First-principles data

compound  case  method  remark  segregation energy from the ninth atomic layer to the third atomic layer (under a dimer row) (negative if favourable) [eV]
clean Si(001)-(2×1) surface with As as the topmost atomic layer  neutral Ga atom on Si's site, 2.36 nm² supercell  RPBE//r2SCAN+rVV10  r2SCAN+rVV10 missed its lab check; includes a rearrangement of the surface  0.17